Simulation summary

An O atom (bonded to 3 In and 1 Zn; 3.73 Å from the defect) at an O vacancy holding one H (charge -1; as H on metal; the missing O was bonded to 2 In and 1 Ga; nearest metals In at 1.9 Å, Ga at 2.1 Å, In at 2.3 Å, Zn at 2.7 Å and Zn at 3.2 Å) in amorphous indium gallium zinc oxide with an atomic ratio of In:Ga:Zn = 2:1:1 was studied in DFT (r2SCAN) (remark: not checked against measurements; a learned potential made the glass; it may ionize in a larger cell; metals trap two of the electrons, and in HSE06 such forms are almost never as stable as charge +1; without the cell's charged background, about 0.2 eV higher per unit of positive charge; with the core hole its sign may differ), where its initial-state O 1s core-level shift (CLS) from the mean O binding energy in the defect-free film equals -0.08 eV and its ΔEB(O 1s, initial state) with respect to the same site in the defect-free cell equals -0.10 eV.
An O atom (bonded to 2 In and 1 Ga; 2.76 Å from the defect) at an O vacancy holding one H (charge -1; as H on metal; the missing O was bonded to 2 In and 1 Ga; nearest metals Ga at 1.7 Å, In at 1.9 Å, Ga at 3.3 Å, Zn at 3.6 Å and In at 3.7 Å) in amorphous InGaZnO4 with a low mass density of 4.75 g cm⁻³ was studied in DFT (r2SCAN) (remark: not checked against measurements; a learned potential made the glass; it may ionize in a larger cell; metals trap two of the electrons, and in HSE06 such forms are almost never as stable as charge +1; without the cell's charged background, about 0.2 eV higher per unit of positive charge; with the core hole its sign may differ), where its initial-state O 1s core-level shift (CLS) from the mean O binding energy in the defect-free film equals -0.07 eV and its ΔEB(O 1s, initial state) with respect to the same site in the defect-free cell equals 0.09 eV.
An O atom (neighbours Zn at 1.92 Å (which has 3 O), Zn at 1.96 Å (4 O), Zn at 2.03 Å (4 O), Zn at 2.06 Å (5 O); 2.75 Å from the defect) at an O vacancy (charge +2; the missing O was bonded to 1 In and 3 Zn; nearest metals In at 2.3 Å, Zn at 2.4 Å, Zn at 2.5 Å, Zn at 2.7 Å and Zn at 3.3 Å) in indium zinc oxide (amorphous, 1 In per 2 Zn) was studied in DFT (r2SCAN) (remark: not checked against measurements; a learned potential made the glass; without the cell's charged background, about 0.2 eV higher per unit of positive charge; with the core hole its sign may differ), where its initial-state O 1s core-level shift (CLS) from the mean O binding energy in the defect-free film equals 0.52 eV and its ΔEB(O 1s, initial state) with respect to the same site in the defect-free cell equals 0.55 eV.
An O atom (bonded to 3 In and 1 Zn; 3.22 Å from the defect) at an O vacancy (charge +2; the missing O was bonded to 1 In and 2 Ga; nearest metals Ga at 2.6 Å, In at 2.7 Å, Ga at 2.8 Å, Zn at 3.3 Å and Ga at 3.3 Å) in amorphous In-Ga-Zn oxide (In:Ga:Zn = 2:1:2) was studied in DFT (r2SCAN) (remark: not checked against measurements; a learned potential made the glass; without the cell's charged background, about 0.2 eV higher per unit of positive charge; with the core hole its sign may differ), where its initial-state O 1s core-level shift (CLS) from the mean O binding energy in the defect-free film equals 0.03 eV and its ΔEB(O 1s, initial state) with respect to the same site in the defect-free cell equals 0.02 eV.
Within DFT (r2SCAN), an O atom (bonded to 3 Ga; 3.19 Å from the defect) at interstitial H (charge -1; as a hydroxyl; nearest metals Ga at 2.4 Å, Ga at 2.7 Å, Ga at 3.6 Å, Ga at 3.7 Å and Ga at 3.7 Å) in amorphous Ga2O3 (remark: not checked against measurements; a learned potential made the glass; metals trap two of the electrons, and in HSE06 such forms are almost never as stable as charge +1; without the cell's charged background, about 0.2 eV higher per unit of positive charge; with the core hole its sign may differ) is found to have an initial-state O 1s core-level shift (CLS) from the mean O binding energy in the defect-free film of -0.05 eV and a ΔEB(O 1s, initial state) with respect to the same site in the defect-free cell of 0.14 eV.
An O atom (bonded to 2 In and 2 Zn; 2.81 Å from the defect) at interstitial H (charge -1; as a hydroxyl; nearest metals Zn at 2.3 Å, Zn at 2.4 Å, In at 2.7 Å, Zn at 2.7 Å and Zn at 2.8 Å) in indium zinc oxide (amorphous, 1 In per 3 Zn) was studied in DFT (r2SCAN) (remark: not checked against measurements; a learned potential made the glass; it may ionize in a larger cell; metals trap two of the electrons, and in HSE06 such forms are almost never as stable as charge +1; without the cell's charged background, about 0.2 eV higher per unit of positive charge; with the core hole its sign may differ), where its initial-state O 1s core-level shift (CLS) from the mean O binding energy in the defect-free film equals 0.12 eV and its ΔEB(O 1s, initial state) with respect to the same site in the defect-free cell equals -0.03 eV.
Within DFT (r2SCAN), an O atom (bonded to 3 In and 1 Ga; 2.81 Å from the defect) at interstitial H (charge -1; as H on metal; nearest metals In at 1.9 Å, In at 2.0 Å, Ga at 3.0 Å, In at 3.1 Å and In at 3.4 Å) in amorphous In-Ga oxide (In:Ga = 3:1) (remark: not checked against measurements; a learned potential made the glass; usually not the lowest form at this charge; includes a lasting rearrangement of the glass; without the cell's charged background, about 0.2 eV higher per unit of positive charge; with the core hole its sign may differ) is found to have an initial-state O 1s core-level shift (CLS) from the mean O binding energy in the defect-free film of 0.43 eV and a ΔEB(O 1s, initial state) with respect to the same site in the defect-free cell of -0.20 eV.
Within DFT (r2SCAN), interstitial H (charge -1; with two electrons trapped on metals) in amorphous indium gallium zinc oxide with an atomic ratio of In:Ga:Zn = 1:2:1 (remark: not checked against measurements; a learned potential made the glass; without the cell's charged background, about 0.2 eV higher per unit of positive charge; with the core hole its sign may differ; some sites may ionize in a larger cell; most sites include a lasting rearrangement of the glass; most sites are probably less stable than at charge +1) is found to have an initial-state O 1s binding energy shift (averaged over non-hydroxyl O within 4 Å of the defect, relative to the same atoms in the defect-free structure, mean of 16 sites) of -0.02 eV, an initial-state ΔEB(O 1s) (mean for non-hydroxyl O within 4 Å of the defect, referenced to the same atoms in the defect-free cell, lowest of 16 sites) of -0.12 eV and an initial-state O 1s BE shift (avg. over non-OH O within 4 Å of the defect vs. same atoms without it, max. of 16 sites) of 0.24 eV.
Within DFT (r2SCAN), an O atom (bonded to 2 In and 1 Zn; 3.46 Å from the defect) at interstitial H (charge -1; as a hydroxyl; nearest metals Zn at 2.2 Å, In at 2.4 Å, In at 2.6 Å, In at 2.7 Å and Ga at 3.0 Å) in amorphous indium gallium zinc oxide with an atomic ratio of In:Ga:Zn = 3:1:2 (remark: not checked against measurements; a learned potential made the glass; metals trap two of the electrons, and in HSE06 such forms are almost never as stable as charge +1; without the cell's charged background, about 0.2 eV higher per unit of positive charge; with the core hole its sign may differ) is found to have an initial-state O 1s core-level shift (CLS) from the mean O binding energy in the defect-free film of -0.42 eV and a ΔEB(O 1s, initial state) with respect to the same site in the defect-free cell of -0.06 eV.
An O atom (bonded to 1 In, 1 Ga and 1 Zn; 3.02 Å from the defect) at interstitial H (charge +1; as a hydroxyl; nearest metals Ga at 2.5 Å, In at 2.7 Å, Ga at 2.8 Å, Zn at 2.8 Å and In at 2.9 Å) in amorphous In-Ga-Zn oxide (In:Ga:Zn = 2:2:1) was studied in DFT (r2SCAN) (remark: not checked against measurements; a learned potential made the glass; without the cell's charged background, about 0.2 eV higher per unit of positive charge; with the core hole its sign may differ), where its initial-state O 1s core-level shift (CLS) from the mean O binding energy in the defect-free film equals -0.29 eV and its ΔEB(O 1s, initial state) with respect to the same site in the defect-free cell equals 0.05 eV.
Within DFT (r2SCAN), an O atom (bonded to 2 In and 1 Ga; to 3 In and 1 Ga without the defect; 2.27 Å from the defect) at an O vacancy (charge 0; the missing O was bonded to 2 In and 1 Ga; nearest metals In at 1.7 Å, In at 1.8 Å, Ga at 2.2 Å, In at 3.6 Å and Zn at 3.8 Å) in amorphous indium gallium zinc oxide with an atomic ratio of In:Ga:Zn = 10:1:1 (remark: not checked against measurements; a learned potential made the glass; it may ionize in a larger cell; with the core hole its sign may differ) is found to have an initial-state O 1s core-level shift (CLS) from the mean O binding energy in the defect-free film of 0.40 eV and a ΔEB(O 1s, initial state) with respect to the same site in the defect-free cell of 0.24 eV.
An O atom (bonded to 4 In; 3.08 Å from the defect) at interstitial H (charge -1; as H on metal; nearest metals In at 1.9 Å, In at 1.9 Å, Zn at 2.8 Å, Zn at 2.9 Å and In at 3.1 Å) in indium zinc oxide (amorphous, 5 In per 1 Zn) was studied in DFT (r2SCAN) (remark: not checked against measurements; a learned potential made the glass; usually not the lowest form at this charge; includes a lasting rearrangement of the glass; without the cell's charged background, about 0.2 eV higher per unit of positive charge; with the core hole its sign may differ), where its initial-state O 1s core-level shift (CLS) from the mean O binding energy in the defect-free film equals 0.22 eV and its ΔEB(O 1s, initial state) with respect to the same site in the defect-free cell equals 0.18 eV.
An O atom (bonded to 3 In and 1 Zn; 3.60 Å from the defect) at an O vacancy holding one H (charge -1; as H on metal; the missing O was bonded to 4 In; nearest metals In at 1.9 Å, In at 2.1 Å, In at 2.3 Å, In at 2.6 Å and Zn at 3.1 Å) in indium zinc oxide (amorphous, 1 In per 1 Zn) was studied in DFT (r2SCAN) (remark: not checked against measurements; a learned potential made the glass; it may ionize in a larger cell; metals trap two of the electrons, and in HSE06 such forms are almost never as stable as charge +1; without the cell's charged background, about 0.2 eV higher per unit of positive charge; with the core hole its sign may differ), where its initial-state O 1s core-level shift (CLS) from the mean O binding energy in the defect-free film equals 0.12 eV and its ΔEB(O 1s, initial state) with respect to the same site in the defect-free cell equals -0.01 eV.
Within DFT (r2SCAN), an O atom (bonded to 1 In and 2 Zn; 3.59 Å from the defect) at interstitial H (charge +1; as a hydroxyl; nearest metals Ga at 2.4 Å, Zn at 2.6 Å, In at 2.6 Å, Ga at 3.1 Å and Ga at 3.5 Å) in amorphous indium gallium zinc oxide with an atomic ratio of In:Ga:Zn = 1:1:4 (remark: not checked against measurements; a learned potential made the glass; without the cell's charged background, about 0.2 eV higher per unit of positive charge; with the core hole its sign may differ) is found to have an initial-state O 1s core-level shift (CLS) from the mean O binding energy in the defect-free film of -0.54 eV and a ΔEB(O 1s, initial state) with respect to the same site in the defect-free cell of 0.01 eV.
Within DFT (r2SCAN), an O atom (of a hydroxyl; neighbours Ga at 2.09 Å (which has 5 O), In at 2.22 Å (6 O), Ga at 2.30 Å (5 O); H at 0.978 Å; 0.98 Å from the defect) at interstitial H (charge -1; as a hydroxyl; nearest metals Ga at 2.5 Å, In at 2.6 Å, Ga at 2.6 Å, In at 2.8 Å and Ga at 2.9 Å) in indium gallium oxide (amorphous, 1 In per 2 Ga) (remark: not checked against measurements; a learned potential made the glass; metals trap two of the electrons, and in HSE06 such forms are almost never as stable as charge +1; includes a lasting rearrangement of the glass; without the cell's charged background, about 0.2 eV higher per unit of positive charge; with the core hole its sign may differ) is found to have an initial-state O 1s core-level shift (CLS) from the mean O binding energy in the defect-free film of 0.29 eV and a ΔEB(O 1s, initial state) with respect to the same site in the defect-free cell of 0.12 eV.
Within DFT (r2SCAN), an O atom (bonded to 3 In and 1 Zn; 2.85 Å from the defect) at an O vacancy holding one H (charge +1; as H on metal; the missing O was bonded to 3 In; nearest metals In at 1.8 Å, In at 2.1 Å, In at 3.5 Å, In at 3.6 Å and In at 3.6 Å) in indium zinc oxide (amorphous, 2 In per 1 Zn) (remark: not checked against measurements; a learned potential made the glass; includes a lasting rearrangement of the glass; without the cell's charged background, about 0.2 eV higher per unit of positive charge; with the core hole its sign may differ) is found to have an initial-state O 1s core-level shift (CLS) from the mean O binding energy in the defect-free film of 0.43 eV and a ΔEB(O 1s, initial state) with respect to the same site in the defect-free cell of 0.01 eV.
Within DFT (r2SCAN), an O atom (neighbours In at 2.09 Å (which has 6 O), In at 2.14 Å (5 O), In at 2.17 Å (6 O), In at 2.20 Å (5 O); 3.01 Å from the defect) at an O vacancy (charge 0; the missing O was bonded to 4 In; nearest metals In at 1.6 Å, In at 1.8 Å, In at 2.2 Å, In at 2.5 Å and In at 3.6 Å) in amorphous In2O3 (remark: not checked against measurements; a learned potential made the glass; with the core hole its sign may differ) is found to have an initial-state O 1s core-level shift (CLS) from the mean O binding energy in the defect-free film of -0.16 eV and a ΔEB(O 1s, initial state) with respect to the same site in the defect-free cell of -0.65 eV.
Within DFT (r2SCAN), an O atom (bonded to 2 Ga and 1 Zn; to 1 In, 2 Ga and 1 Zn without the defect; 2.63 Å from the defect) at an O vacancy holding one H (charge -1; as H on metal; the missing O was bonded to 2 In, 1 Ga and 1 Zn; nearest metals Ga at 1.8 Å, In at 1.9 Å, Zn at 2.6 Å, In at 3.0 Å and Ga at 3.6 Å) in amorphous indium gallium zinc oxide with an atomic ratio of In:Ga:Zn = 1:3:2 (remark: not checked against measurements; a learned potential made the glass; it may ionize in a larger cell; metals trap two of the electrons, and in HSE06 such forms are almost never as stable as charge +1; without the cell's charged background, about 0.2 eV higher per unit of positive charge; with the core hole its sign may differ) is found to have an initial-state O 1s core-level shift (CLS) from the mean O binding energy in the defect-free film of 0.57 eV and a ΔEB(O 1s, initial state) with respect to the same site in the defect-free cell of -0.07 eV.
An O atom (bonded to 2 In and 2 Ga; 3.00 Å from the defect) at an O vacancy (charge 0; the missing O was bonded to 3 In and 1 Zn; nearest metals In at 1.9 Å, In at 2.2 Å, Zn at 2.3 Å, In at 2.3 Å and Zn at 3.2 Å) in amorphous indium gallium zinc oxide with an atomic ratio of In:Ga:Zn = 4:2:3 was studied in DFT (r2SCAN) (remark: not checked against measurements; a learned potential made the glass; it may ionize in a larger cell; with the core hole its sign may differ), where its initial-state O 1s core-level shift (CLS) from the mean O binding energy in the defect-free film equals -0.01 eV and its ΔEB(O 1s, initial state) with respect to the same site in the defect-free cell equals 0.14 eV.
Within DFT (r2SCAN), an O atom (bonded to 3 Ga; 2.93 Å from the defect) at interstitial H (charge -1; as H on metal; nearest metals Ga at 1.8 Å, In at 2.0 Å, Ga at 2.8 Å, Ga at 3.0 Å and Ga at 3.2 Å) in amorphous In-Ga-Zn oxide (In:Ga:Zn = 2:3:1) (remark: not checked against measurements; a learned potential made the glass; usually not the lowest form at this charge; without the cell's charged background, about 0.2 eV higher per unit of positive charge; with the core hole its sign may differ) is found to have an initial-state O 1s core-level shift (CLS) from the mean O binding energy in the defect-free film of -0.08 eV and a ΔEB(O 1s, initial state) with respect to the same site in the defect-free cell of -0.04 eV.
An O atom (bonded to 1 In and 2 Ga; 2.49 Å from the defect) at an O vacancy holding two H (charge 0; as two H on metals; the missing O was bonded to 3 In and 1 Ga; nearest metals Ga at 1.9 Å, In at 2.2 Å, In at 2.3 Å, In at 2.5 Å and In at 3.4 Å) in indium gallium oxide (amorphous, 2 In per 1 Ga) was studied in DFT (r2SCAN) (remark: not checked against measurements; a learned potential made the glass; with the core hole its sign may differ), where its initial-state O 1s core-level shift (CLS) from the mean O binding energy in the defect-free film equals 0.23 eV and its ΔEB(O 1s, initial state) with respect to the same site in the defect-free cell equals 0.07 eV.
Within DFT (r2SCAN), an O atom (bonded to 1 In, 1 Ga and 1 Zn; 3.00 Å from the defect) at an O vacancy holding one H (charge +1; as H on metal; the missing O was bonded to 1 Ga and 2 Zn; nearest metals Zn at 1.7 Å, Zn at 1.8 Å, Ga at 2.6 Å, Zn at 3.1 Å and Ga at 3.2 Å) in amorphous indium gallium zinc oxide with an atomic ratio of In:Ga:Zn = 1:1:2 (remark: not checked against measurements; a learned potential made the glass; without the cell's charged background, about 0.2 eV higher per unit of positive charge; with the core hole its sign may differ) is found to have an initial-state O 1s core-level shift (CLS) from the mean O binding energy in the defect-free film of -0.38 eV and a ΔEB(O 1s, initial state) with respect to the same site in the defect-free cell of 0.10 eV.
Within DFT (r2SCAN), an O atom (bonded to 2 In and 2 Ga; 2.66 Å from the defect) at interstitial H (charge -1; as H on metal; nearest metals Ga at 1.8 Å, In at 2.0 Å, Zn at 2.4 Å, In at 2.5 Å and Ga at 2.8 Å) in amorphous indium gallium zinc oxide with an atomic ratio of In:Ga:Zn = 3:2:1 (remark: not checked against measurements; a learned potential made the glass; usually not the lowest form at this charge; includes a lasting rearrangement of the glass; without the cell's charged background, about 0.2 eV higher per unit of positive charge; with the core hole its sign may differ) is found to have an initial-state O 1s core-level shift (CLS) from the mean O binding energy in the defect-free film of -0.15 eV and a ΔEB(O 1s, initial state) with respect to the same site in the defect-free cell of -0.07 eV.
Within DFT (r2SCAN), an O atom (bonded to 2 Ga and 1 Zn; 2.79 Å from the defect) at interstitial H (charge -1; as H on metal; nearest metals Ga at 1.6 Å, Ga at 2.2 Å, Ga at 3.2 Å, Ga at 3.3 Å and In at 3.4 Å) in amorphous In-Ga-Zn oxide (In:Ga:Zn = 1:4:1) (remark: not checked against measurements; a learned potential made the glass; usually not the lowest form at this charge; includes a lasting rearrangement of the glass; without the cell's charged background, about 0.2 eV higher per unit of positive charge; with the core hole its sign may differ) is found to have an initial-state O 1s core-level shift (CLS) from the mean O binding energy in the defect-free film of 0.36 eV and a ΔEB(O 1s, initial state) with respect to the same site in the defect-free cell of 0.34 eV.